Calculated properties

(1-10) Cu<sub>4</sub>Mo<sub>5</sub>O<sub>17</sub> surface in P-1, terminated by O over Cu, O and 2 O, from the bulk band edges | hybrid DFT (HSE06) | ionization energy 6.72 eV